At the HSE06 hybrid DFT level, thortveitite-type Sc2Si2O7 ((001)-plane biaxial strain: +2.4%, cell clamped out of plane) shows a calculated energy gap of 6.11 eV.